Simulation summary

Q: What does rev-vdW-DF2 with HSE06 band edges give for the point defect Be_Y in YAG (YAG) in Ia-3d (chemical potentials referenced to the elemental phases) (remark: not checked against measurements)?
A: The formation energy with the Fermi level at midgap is 5.68 eV and the favoured charge state with the Fermi energy at the middle of the band gap is -1 e.

Task: estimate the rev-vdW-DF2 with HSE06 band edges result for the point defect Br_O in rhombohedral barium titanate (chemical potentials referenced to the elemental phases) (remark: not checked against measurements).
Answer: formation energy with the Fermi level at midgap 4.09 eV and favoured charge state with the Fermi energy at the middle of the band gap 1 e

Q: What does rev-vdW-DF2 with HSE06 band edges give for the point defect Ar_i in hawleyite (cadmium sulfide) (chemical potentials referenced to the elemental phases) (remark: a lower state may be missing; not checked against measurements)?
A: The formation energy with the Fermi level at midgap is 2.68 eV and the favoured charge state with the Fermi energy at the middle of the band gap is 0.00 e.

Q: What does HSE06 hybrid DFT give for the point defect Pt_Hf in ordered Hf0.5Zr0.5O2 in P21 (ordered alloy, chemical potentials referenced to the elemental phases) (remark: a hybrid suits this metal reservoir poorly; not checked against measurements)?
A: The formation energy with the Fermi level at midgap is 10.51 eV, the favoured charge state with the Fermi energy at the middle of the band gap is 0.00 e, the formation energy (charge +2, Fermi level at VBM) is 9.18 eV, the formation energy (charge +1, Fermi level at VBM) is 9.45 eV, the formation energy (charge 0, Fermi level at VBM) is 10.51 eV and the formation energy (charge -1, Fermi level at VBM) is 13.40 eV.

Q: What does r2SCAN+rVV10 with HSE06 band edges give for the point defect Ag_Mg in ordered Mg0.75Cd0.25Te in P-43m (ordered alloy, chemical potentials referenced to the elemental phases) (remark: not checked against measurements)?
A: The formation energy with the Fermi level at midgap is 2.29 eV and the favoured charge state with the Fermi energy at the middle of the band gap is -1 e.

Q: What does r2SCAN with HSE06 band edges give for the point defect Br_O in orthorhombic lead zirconate (4f position with 2 nearest-neighbour Zr atoms (mean distance 2.05 Å), μ set by the pure elements) (remark: a lower state may be missing; not converged with the cell's size; not checked against measurements)?
A: The formation energy with the Fermi level at midgap is 3.32 eV and the favoured charge state with the Fermi energy at the middle of the band gap is 1 e.

Task: estimate the r2SCAN with HSE06 band edges + a polaron self-interaction correction result for the point defect K_Sc in ordered Sc0.125Al0.875N in Cm (ordered alloy, chemical potentials referenced to the elemental phases) (remark: not converged with the cell's size; not checked against measurements).
Answer: formation energy with the Fermi level at midgap 8.71 eV and favoured charge state with the Fermi energy at the middle of the band gap -1 e

Task: estimate the r2SCAN with HSE06 band edges result for substitutional gold on the cerium site in ceria (cerium dioxide) in Fm$\bar{3}$m (with the pure elements as reservoirs) (remark: not checked against measurements).
Answer: formation energy with the Fermi level at midgap 12.53 eV and favoured charge state with the Fermi energy at the middle of the band gap -1 e